DFT results

Compound, Space group, Functional, Remark, Formation energy [eV per atom]
ZrNbCSi, "R3m, rhombohedral", PBEsol, doubtful: it includes the strain energy of another functional's geometry, -0.6
LiRhPdBi, "F-43m, cubic", PBE, -, -0.3